amorphous InGaZnO4 with a low mass density of 5.24 g cm⁻³, O atom (bonded to 3 In; to 4 In without the defect; 3.52 Å from the defect) at an O vacancy (charge +2; the missing O was bonded to 3 In and 1 Zn; nearest metals In at 2.4 Å, In at 2.6 Å, Zn at 2.8 Å, In at 3.2 Å and Zn at 3.3 Å)
functional: HSE06 on r2SCAN geometries
remark: such values missed their lab check; a learned potential made the glass; includes a lasting rearrangement of the glass; the sign means little, as η is near 1
C_Q (e²qQ/h) of ¹⁷O: -4.17 MHz